DFT results

crystal	symmetry	case	theory	remark	result
WAlO4	Immm, no. 71	-	DFT-r2SCAN	-	density of states within about 0.4 eV of the Fermi level 0.204 states/eV per atom; energy relative to the Cmmm order 98.61 meV/atom
C2H6N10S2	P-1, no. 2	-0.5% equibiaxial strain in (001)	r²SCAN+D3(BJ)	-	energy relative to the unstrained cell 0.079 meV/atom; mean in-plane stress, positive in tension -0.258 GPa
Pb2SnZnSe4	P4/mmm	-	DFT-PBEsol	-	reflectance at 589 nm 58.94 %; refractive index at 589 nm 4.887; extinction coefficient at 589 nm 3.599; refractive index at 193 nm 1.090; extinction coefficient at 193 nm 1.614
BaZn2Si	R3m, no. 160	-	DFT-r2SCAN	-	lattice constant a 4.247 Å; lattice constant c 18.32 Å; density 5.156 g/cm³; mean distance to the nearest neighbour 2.750 Å; shortest distance from Zn to another atom 2.517 Å
SnTiCl6	Fm-3m, no. 225	-	optB86b-vdW	-	energy of formation -1.40 eV per atom
Rh3CuAl4	P4/mmm, no. 123	-	DFT-HSE06	-	energy of formation -1.08 eV per atom
Ca2RuRhO6	C2/m, no. 12	-	vdW-DF-cx	-	density of states within about 0.2 eV of the Fermi level 0.737 states/eV per atom
SrCaIrPtSn4	Amm2, no. 38	+0.5% equibiaxial strain in (001)	DFT-r2SCAN	-	density of states within about 0.2 eV of the Fermi level 0.372 states/eV per atom; energy relative to the unstrained cell 0.664 meV/atom; mean in-plane stress, positive in tension 0.843 GPa
UWB4	Cmmm, no. 65	-	DFT-PBEsol	-	density of states within about 0.4 eV of the Fermi level 0.806 states/eV per atom; spin polarisation near the Fermi level 12.54 %
RhNiSi3Ge	Cm, no. 8	-	DFT-r2SCAN	-	volume 14.5 Å³ per atom
BeMg3S4	P-43m, no. 215	-	DFT-PBEsol	-	volume 20.2 Å³ per atom
Ir2Ni	P-3m1, no. 164	+1.5% equibiaxial strain in (11-20)	DFT-r2SCAN	-	lattice constant a 2.705 Å; lattice constant c 6.429 Å; density 18.28 g/cm³; mean distance to the nearest neighbour 2.595 Å; shortest distance from Ir to its first shell of neighbours 2.595 Å; longest distance from Ir to its first shell of neighbours 2.750 Å
Nb6C5N	P-31m, no. 162	-0.5% equibiaxial strain in (0001)	DFT-PBEsol	-	volume 10.8 Å³ per atom
SrMgAg5	I-4m2, no. 119	-1% equibiaxial strain in (001)	r²SCAN-L	-	density of states within about 0.2 eV of the Fermi level 0.388 states/eV per atom
C8H5ClAs4	P-1, no. 2	-	PET-OMat-S+D3(BJ) (machine-learned potential)	doubtful: it relaxed to a cell whose proportions differ from the given one's by over 8%	bulk modulus 13 GPa
BaO6	C2/c	+3.6% shear strain between [001] and [010]	DFT-PBEsol	-	density of states within about 0.4 eV of the Fermi level 0.730 states/eV per atom; energy relative to the unstrained cell 0.996 meV/atom; shear stress 0.655 GPa